Computed values

Crystal, System, Method, Remark, Computed bandgap variation arising from impurity-induced lattice strain alone [eV]
GaAs (F-43m) at a substitutional Pb doping level of 6.9×10²⁰ cm⁻³ (Ga-site dopant fraction x = 3.12%), "periodic array of neutral dopants, at the undoped r2SCAN lattice", r²SCAN, not checked against measurements, -0.121
GaAs (F-43m) at a substitutional Ca doping level of 3.4×10²⁰ cm⁻³ (Ga-site dopant fraction x = 1.56%), "periodic array of neutral dopants, at the undoped r2SCAN lattice", r²SCAN, not checked against measurements, -0.060